DFT results

r²SCAN run on a-InGaZnO (In:Ga:Zn = 1:1:2), Zn atom (bonded to 4 O; 3.88 Å from the defect) at an O vacancy holding two H (charge +2; as one H on metal and a hydroxyl; the missing O was bonded to 2 In and 2 Zn; nearest metals Zn at 1.8 Å, In at 2.1 Å, In at 2.4 Å, Zn at 3.0 Å and Ga at 3.4 Å) (remark: not checked against measurements; a learned potential made the glass; without the cell's charged background, about 0.2 eV higher per unit of positive charge; with the core hole its sign may differ) finished: initial-state Zn 1s core-level binding energy shift relative to the Zn average in the defect-free film = 0.40 eV, initial-state contribution to the Zn 1s binding energy shift, referenced to the same atom with no defect present = 0.04 eV
r²SCAN run on amorphous InGaZnO4 generated with a cooling rate of 3 K/ps, Zn atom (with a share of the trapped electrons; neighbours O at 1.95, 1.97 and 2.02 Å; nearest metal Ga at 2.54 Å; 1.49 Å from the defect) at an O vacancy (charge 0; the missing O was bonded to 1 In, 1 Ga and 2 Zn; nearest metals Ga at 1.5 Å, Zn at 1.5 Å, In at 2.2 Å, Zn at 2.5 Å and Zn at 3.6 Å) (remark: not checked against measurements; a learned potential made the glass; with the core hole its sign may differ) finished: initial-state Zn 1s core-level binding energy shift relative to the Zn average in the defect-free film = 0.77 eV, initial-state contribution to the Zn 1s binding energy shift, referenced to the same atom with no defect present = 0.82 eV